First-principles data

crystal; method; shortest adsorbate-to-substrate Ti–N bond distance [angstrom]; shortest bond from adsorbate Ti to surface Ti [angstrom]; shortest adsorbate-to-substrate C–Ti bond distance [angstrom]; shortest adsorbate-to-substrate N–Ti bond distance [angstrom]; shortest adsorbate-to-substrate Cl–Ti bond distance [angstrom]; intramolecular Ti–C bond length of the adsorbed species [angstrom]
Ti(CH3NCH2)(N(CH3)2)Cl2 fragment on N–Ti-terminated TiN (100); rev-vdW-DF2; 2.08; 2.98; 2.38; 2.20; 2.48; 2.31